Calculated properties

BaPd2Sb2 (space group No. 139), (001) facet, top layer Sb, then 2 Pd by r²SCAN+rVV10 -> work function 4.7 eV